First-principles data

Compound, Symmetry, Theory, Calculated smallest direct gap [eV]
Pt3SeS5, "R3, No. 146", M06-SX, 1.730